CsGaPb2 (P4/mmm)
functional: r2SCAN+rVV10
E_form: -0.15 eV per atom

Sc4Ge2C (I4/mmm)
functional: r2SCAN with spin-orbit coupling
energy gap at the r²SCAN level with spin–orbit interaction: 0.00 eV

rhombohedral LiCoTi2O6 (No. 146)
functional: r2SCAN+rVV10
density: 4.57 g/cc
formation energy ΔE_cp relative to the most competing phases: 60 meV per atom
cohesive energy: 6.04 eV per atom

tetragonal HoPd5Ge (No. 123)
functional: PBEsol, quasi-harmonic to first order
PBEsol coefficient of linear thermal expansion (CLTE) at 300 K, averaged over the three axes: 11.7 ×10⁻⁶ K⁻¹
PBEsol mean coefficient of linear thermal expansion (CLTE) between 300 and 1000 K: 12.0 ×10⁻⁶ K⁻¹
thermodynamic Gruneisen parameter γ_th from PBEsol at T = 300 K: 2.17
PBEsol thermal pressure coefficient at 300 K: 5.27 MPa/K

monoclinic PdHf2Se6 (No. 12)
functional: r2SCAN+rVV10
volume per atom: 23.5 Å³/atom

cubic HgIn3 (No. 221)
functional: r²SCAN
density: 8.84 g/cc
cohesive energy: 1.90 eV per atom
density of states at the Fermi energy: 0.41 per eV per atom

rhombohedral TmAuS2 (No. 166), temperature: 300
functional: Boltzmann equation in PET-OMat, on a structure that the potential relaxed and DFT didn't
fractional contribution of the wave-like channel to κ_ph at T = 300 K from the BTE using a machine-learning potential (MLP): 1 %
four-phonon scattering fraction for heat-carrying phonons at 300 K (BTE, MLIP): 21 %
phonon MFP at 50% of cumulative κ_L at 300 K from the Boltzmann transport equation with an MLIP: 52.1 nm

tetragonal Zr5Hg3Cd (No. 107)
functional: a learned potential, quasi-harmonic to first order, on a structure that the potential relaxed and DFT didn't
direction-averaged linear CTE at 300 K (MLIP): 10.6 ×10⁻⁶ K⁻¹
average coefficient of linear thermal expansion between 300 and 1000 K from a machine-learned interatomic potential: 10.8 ×10⁻⁶ K⁻¹
mean Grüneisen constant at 300 K using a machine-learned force field: 1.76
constant-volume temperature derivative of pressure at 300 K from a machine-learned force field: 3.35 MPa/K
α_a(300 K) from a machine-learned interatomic potential: 14.5 ×10⁻⁶ K⁻¹
MLIP-predicted axial thermal expansion coefficient α_b at 300 K: 14.5 ×10⁻⁶ K⁻¹

RaAcIrPt (P3m1)
functional: isotropic Eliashberg theory in PBEsol
T_c (isotropic Migdal–Eliashberg): 0.0 K

tetragonal NaHgBi2 (No. 123)
functional: r2SCAN+rVV10
volume per atom: 27.9 Å³/atom

tetragonal ScMgPd3 (No. 107)
functional: r²SCAN
net magnetic moment μ: 0.00 μB per atom

CaMgCd (P4/nmm), wavelength: 800, thickness: 10
functional: PBEsol, from the optical spectrum
Drude plasma energy ħω_p: 5.38 eV